Calculated properties

RuAl (CsCl prototype), Σ3 (111)[1-10] symmetric tilt grain boundary, Ni on Ru site, area per solute atom of 0.62 nm² / RPBE (remark: not checked against measurements) / segregation energy from a substitutional site in bulk RuAl (negative if bound) (most stable site): 0.15 eV
Al(C<sub>2</sub>H<sub>5</sub>)<sub>2</sub>F* → Al(C<sub>2</sub>H<sub>5</sub>)F* + C<sub>2</sub>H<sub>5</sub>* on Al/Ir-terminated IrAl(110) / harmonic transition-state theory on RPBE//rev-vdW-DF2 / log10 of the forward rate constant in s⁻¹ (200 °C): 11.9 / log10 of the forward rate constant in s⁻¹ (300 °C): 12.1 / log10 of the forward rate constant in s⁻¹ (400 °C): 12.2 / log10 of the backward rate constant in s⁻¹ (300 °C, per site at unit coverages): 7.1 / log10 of the reaction probability per collision from the gas (300 °C): -0.1
α-cristobalite SiO<sub>2</sub>(101) with 4.9 Q³ silanols/nm², N atom (in C6H19HfN4; bonded to 2 C and Hf; one of 2 alike) of the adsorbed product of the step O-Hf(NEtMe)3* + N2H4 → O-Hf(NEtMe)2(NHNH2)* + HNEtMe (earlier: Hf(NEtMe)4 binds at O-H and loses NEtMe as HNEtMe), surface concentration Γ = 0.61 nm⁻² / r2SCAN ΔSCF on r2SCAN+rVV10 geometries (remark: not checked against measurements; the product may have lower forms) / core-level N 1s binding-energy shift (relative to N bonded to 2 C and Hf in gaseous Hf(NEtMe)4): 0.25 eV / initial-state part of the N 1s shift (relative to N bonded to 2 C and Hf in gaseous Hf(NEtMe)4): 0.68 eV / final-state (screening) part of the N 1s shift (relative to N bonded to 2 C and Hf in gaseous Hf(NEtMe)4): -0.43 eV
reaction 2 Ni(CH2CHCH2)Cp(g) + SiHCl3(g) + 3/5 H2(g) → Ni2Si(s) + 16/5 CpH(g) + 3 HCl(g) / optB88-vdW//rev-vdW-DF2 (remark: this method missed its lab check, putting depositions too far uphill) / electronic reaction energy: 0.42 eV / reaction free energy with each gas at 1 bar (200 °C): -1.42 eV / reaction free energy with each gas at 1 bar (300 °C): -1.78 eV / reaction free energy with each gas at 1 bar (400 °C): -2.12 eV